DFT results

- amorphous form of InGaZnO₄, Ga atom (bonded to 4 O at 1.82 to 1.88 Å), defect-free, quenched sample 2: HSE06 on r2SCAN geometries (remark: such values missed their lab check; a learned potential made the glass) gallium-71 quadrupolar coupling C_Q 16.8 MHz